At the PBEsol on r2SCAN+rVV10 geometries level, a free-standing (101) film of 10 cation layers cut from polar orthorhombic (Pca21) ZrO2 (polar axis c, bare, faces named by its polarization as cut) (remark: not checked against measurements) shows a total energy of the corresponding bulk phase relative to the bulk m-phase (P21/c) of 52.3 meV per cation.
According to PBEsol on r2SCAN+rVV10 geometries, a free-standing (011) film of 8 cation layers cut from polar orthorhombic (Pca21) Hf0.5Zr0.5O2 (polar axis c, Hf and Zr in alternate planes, with 1 × (O replaced by 2 Cl) on each face per 37 Å² cell, faces named by its polarization as cut) (remark: not checked against measurements) has a total energy of the corresponding bulk phase relative to the bulk m-phase (P21/c) of 55.2 meV per cation.
According to HSE06 on r2SCAN+rVV10 geometries, a t-HfO2 (110) slab in vacuum (P42/nmc, 6 cation layers) (orientation given for a 3.6 × 3.6 × 5.2 Å bulk cell, uncapped, in-plane lattice optimized within the film's symmetry, areas referred to the as-cut film) (remark: not checked against measurements) has a total energy of the corresponding bulk phase relative to the bulk m-phase (P21/c) of 154.7 meV per cation.